First-principles data

Calculations on a wurtzite-phase AlN (0001) layer between two grounded Ti-terminated TiN (111) contacts (10 cation planes thick, rock-salt TiN strained to fit the film, abrupt single-domain model) with PBEsol on r²SCAN+rVV10 geometries (remark: not checked against measurements; sensitive to spin) yield an E_⊥ in the film (normal to the film plane, negative if opposing P) of 1.4 MV/cm.

Calculations on a surface In atom (bonded to 4 O, and to Cl of the adsorbate; 1.3 Å below the adsorbate-free surface's top heavy atom) beside reacted HCl (split into Cl (on In) and H (on O)) on amorphous InGaZnO4 surface with OH at an areal density of 6.9 nm⁻² (coverage 0.86 per nm²) with r²SCAN on r²SCAN+rVV10 geometries (remark: one small patch, and a learned potential made the glass; the surface is metastable, as it has a lower form; other products may be lower) yield an In Bader charge (ground state) of 1.89 e and a Bader charge of In with the core hole (hole charge included) of 2.30 e.

With rev-vdW-DF2, we obtain for the reaction Al(CH3)3F* → Al(CH3)2F* + CH3* on Al-terminated Al3Ta(110) (remark: this method puts whole depositions too far uphill) an energy change of the surface reaction, each species adsorbed on its own of -0.50 eV.

Calculations on a freestanding (0001)-oriented film of wurtzite ZnO (P63mc, 2 cation layers thick) (2×2 cell, with 2 × (OH⁻ added on the positive face and H⁺ added on the negative face) per 36 Å² cell) with one-shot HSE06 on r²SCAN+rVV10 orbitals and geometries (remark: not checked against measurements; rough, as the bare film leaves this phase) yield a formation energy per pair of surface charges from the clean film and H2O (negative when energetically favoured) of -0.553 eV.

Calculations on gaseous Hf(NMe2)(OEt) (name: (dimethylamido)(ethoxo)hafnium) with binary-encounter-Bethe (BEB) theory on Hartree-Fock orbitals with an ωB97M-V threshold (remark: not checked against measurements; Hartree-Fock's electronic state may differ from DFT's) yield a Maxwellian-averaged ionization rate coefficient at an electron temperature of 2 eV of 2.5e-15 m³/s, a Maxwellian-averaged ionization rate coefficient at an electron temperature of 3 eV of 1.1e-14 m³/s, a Maxwellian-averaged ionization rate coefficient at an electron temperature of 5 eV of 4.2e-14 m³/s and a Maxwellian-averaged ionization rate coefficient at an electron temperature of 10 eV of 1.6e-13 m³/s.

With PBE0-D3(BJ)/SMD//B3LYP-D4 with no outer waters and a literature proton hydration energy, we obtain for the loss of H⁺ and H2O from the neutral complex [GeF2(OH)2(H2O)2] to form [GeF2(OH)3]⁻ in water (remark: the same calculation in ωB97M-V/SMD missed its lab check; the method's mean absolute error on like measurements is 4.1 log units) a pK_a at 25 °C of -4.4.

Calculations on InGaZnO4 (R3m) containing 1.4×10²¹ cm⁻³ of Sb_Zn defects (11.1% of Zn sites) (crystal with Ga and Zn in separate layers, periodic array of neutral dopants, at the undoped r2SCAN lattice, no spin-orbit coupling) with LAK on r²SCAN geometries (remark: not checked against measurements; one dopant per cell can't show mixed charge states) yield a number of conduction-band electrons per donor of 1.

With rev-vdW-DF2, we obtain for N(CH3)2 adsorbed on Si-terminated tetragonal MoSi2(112) precovered with 2.4 N(CH3)2 per nm² (1.24 nm² cell) a q_ads (Bader) of -0.76 e, a work function change upon adsorption, ΔΦ of -0.09 eV and a largest harmonic frequency of the adsorbed species of 2996 1/cm.

With rev-vdW-DF2, we obtain for the reaction CH3CH2CHC* → CH3CHCHC* + H* on Al-terminated θ-CuAl2(001) a d_TS(C-H), breaking bond of 1.64 Å, a TS imaginary mode frequency with a frozen slab (absolute value) of 783 1/cm, a q_Bader(ads) at the TS of -2.31 e and a ΔE_ZPE‡ for the forward reaction of -0.18 eV.

With RPBE//r²SCAN+rVV10, we obtain for the reaction HfCpCl3 → HfCl3* + C5H5* (HfCpCl3 = trichloro(cyclopentadienyl)hafnium) on clean Cu(111) (0.88 nm² cell) (remark: not checked against measurements) an E(adsorbed products) − E(separated reactants) of 1.43 eV.

Calculations on CF4 on OH-terminated hexagonal La2O3(0001) with 10.0 OH per square nanometre (coverage 0.83 per nm², intact) with r²SCAN+rVV10 (remark: one of several forms of this termination; the surface is metastable, as it has a lower form) yield a slab deformation energy of 0.01 eV, an E(adsorbate in adsorbed geometry) − E(relaxed free adsorbate) of 0.00 eV, an interaction energy of the deformed adsorbate and surface of -0.31 eV, a non-local van der Waals contribution to the adsorption energy of -0.21 eV, a change in vibrational zero-point energy (ZPE) due to adsorption of 0.01 eV and a highest adsorbate harmonic frequency of 1239 1/cm.

Calculations on the gas-phase reaction NiCl2(thf) → NiCl2 + THF (thf: tetrahydrofuran) with a collision-limit estimate on PBE0-D3(BJ) (remark: not checked against measurements) yield an upper-limit estimate of log10(k_∞ / s⁻¹) at T = 200 °C of 6.6, an upper-limit estimate of log10(k_∞ / s⁻¹) at T = 300 °C of 8.4 and an upper-limit estimate of log10(k_∞ / s⁻¹) at T = 400 °C of 9.7.

With DFT-PBEsol, we obtain for In-doped monoclinic Hf0.5Zr0.5O2 (P21/c) with In on 12.5% of cation sites and charge-compensating vacancies on 3.12% of O sites (stress-free, one quasi-random Hf14Zr14In4O62 cell) (remark: not checked against measurements) a calculated band gap (counting any defect levels) of 3.51 eV.

Calculations on Al(C2H5)F2 on Al/Co-terminated CoAl(110) with optB88-vdW//rev-vdW-DF2 (remark: the same calculation in rev-vdW-DF2 missed its lab check on binding energies) yield a ΔG_ads (harmonic approximation, 200 °C, 10 Pa) of -0.46 eV, a ΔG_ads (harmonic approximation, 300 °C, 10 Pa) of -0.18 eV and a ΔG_ads (harmonic approximation, 400 °C, 10 Pa) of 0.09 eV.

Calculations on the reaction [C2F3O2]* + Ru(EtCp)2 → EtCp* + [C2F3O2]Ru(EtCp) (Ru(EtCp)2 = bis(ethylcyclopentadienyl)ruthenium) at a full inhibitor layer of CF3COOH (bound by CF3COOH + OH* → C2O2F3* + H2O; 3.4 per nm²) on amorphous SiO2 with 4.1 OH per nm² (1.45 nm² cell, gas at 10 Pa) with transition-state theory on HSE06-D3(BJ)//r²SCAN+rVV10 (remark: not checked against measurements; crowded by its periodic images; from a constrained structure, not a true saddle; one patch of a glass that a learned potential made; the slab has a lower form; with estimated vibrations) yield an Arrhenius activation energy of the reaction from the adsorbed state at 250 °C of 3.78 eV and a decadic logarithm of the rate coefficient in s⁻¹ for reaction out of the adsorbed state at 250 °C of -25.3.

Calculations on the reaction Ru(cymene)* + O* → Ru(cyclo[C(CH(CH3)2)CHCHC(CH2)CHCH])* + OH* on Ru(0001) (cymene: p-cymene) with r²SCAN+rVV10//rev-vdW-DF2 (remark: this method puts whole depositions too far uphill) yield an energy change of the surface reaction, each species adsorbed on its own of 0.16 eV.

With optB88-vdW//rev-vdW-DF2, we obtain for the reaction 3 Mo(PF3)6(g) + 2 SiH2Cl2(g) → Mo3Si(s) + SiCl4(g) + 18 PF3(g) + 2 H2(g) (remark: this method missed its lab check, putting depositions too far uphill) an electronic energy change of the reaction, ΔE of 8.31 eV, a Gibbs free energy of reaction at 200 °C and 1 bar partial pressure of each gas of -5.24 eV, a Gibbs free energy of reaction at 300 °C and 1 bar partial pressure of each gas of -7.77 eV and a Gibbs free energy of reaction at 400 °C and 1 bar partial pressure of each gas of -10.26 eV.

Calculations on the gas-phase reaction ZrCl3I → ZrCl3 + I with a collision-limit estimate on PBE0-D3(BJ) (remark: not checked against measurements) yield an upper-limit estimate of log10(k_∞ / s⁻¹) at T = 200 °C of -19.5, an upper-limit estimate of log10(k_∞ / s⁻¹) at T = 300 °C of -13.2 and an upper-limit estimate of log10(k_∞ / s⁻¹) at T = 400 °C of -8.8.

Calculations on a Ta dopant on a Ga site (Ta_Ga) in GaP (neutral, 2 unpaired electrons) with HSE06 (partly with r²SCAN force constants) + T-matrix and Boltzmann transport (remark: the same calculation in r2SCAN missed its lab check; leaves out scattering by the defect's spin or reorientation; from a small supercell, whose images affect the defect strongly) yield a defect density threshold for 10% suppression of κ_ph at T = 300 K of 1.3e+18 per cm³ and a defect density threshold for 50% suppression of κ_ph at T = 300 K of 2.8e+19 per cm³.

With B2GP-PLYP-D3(BJ)//ωB97X-D3(BJ), we obtain for gaseous CoCl2(OH2) (name: aquadichlorocobalt) (remark: not checked against measurements) a vertical IP of 10.11 eV, an ionization energy (adiabatic) of 9.50 eV, a vertical EA of 1.80 eV, an adiabatic electron affinity for forming the anion as weakly bound fragments of 2.36 eV and a VDE of the anion (dissociated into weakly bound fragments) of 3.31 eV.

Calculations on the gas-phase dissociation Ru(MeCp) → Ru + MeCp with PBE0-D3(BJ)//ωB97X-D3(BJ) (remark: not checked against measurements; an atom's spin-orbit lowering may be too small) yield a bond dissociation energy at 0 K of 3.02 eV.

Calculations on gaseous AlMe(hfac) (name: (hexafluoroacetylacetonato)(methyl)aluminium) with ωB97M-V//ωB97X-D3(BJ) yield a change in cation energy upon geometry optimization from the neutral structure of -0.51 eV.

With transition-state theory on rev-vdW-DF2//r²SCAN+rVV10, we obtain for the reaction Ru(dmbd)(CO)3 → Ru(dmbd)(CO)2* + CO (Ru(dmbd)(CO)3 = tricarbonyl(2,3-dimethylbutadiene)ruthenium) at a full inhibitor layer of acetylacetone (enol) (bound by Hacac + NH2* → C5H7O2* + NH3; 3.4 per nm²), less one molecule per cell, on a-Si3N4 with 4.3 NH2/nm² and 4.3 NH/nm² (1.16 nm² cell, gas at 10 Pa) (remark: not checked against measurements; a higher saddle may lie on the way; a spectator ligand has slipped on or left its metal; from a constrained structure, not a true saddle; its edge-sharing tetrahedra may be unusually reactive; one patch of a glass that a learned potential made; the constraint may raise the top; the slab has a lower form; the true top may be higher; with estimated vibrations) a log10 of the net rate per site in s⁻¹ at 150 °C, ignoring competing reactions of -38.7, a log10 of the net rate per site in s⁻¹ at 250 °C, ignoring competing reactions of -31.4 and a log10 of the net rate per site in s⁻¹ at 350 °C, ignoring competing reactions of -26.4.

Calculations on the reaction O-GaMe2* + N2O → O-GaMe(OMe)* + N2 (oxidant's insertion; following O-H* + GaMe3 → O-GaMe2* + CH4; the grafted Ga is bonded to one O and one OH of the surface) on hydroxylated beta-Ga2O3 (010) surface with 5.8 terminal and 5.8 bridging OH groups per square nanometre (1.37 nm² cell) with HSE06-D3(BJ)//r²SCAN+rVV10 (remark: not checked against measurements) yield an E_a (relative to the adsorbed state) of 2.43 eV, an energy of the transition state above the separated reactants of 2.13 eV, a ΔE‡_rev (adsorbed products) of 5.19 eV and an effective energy barrier including the desorption step (largest climb from any state to any later state) of 2.43 eV.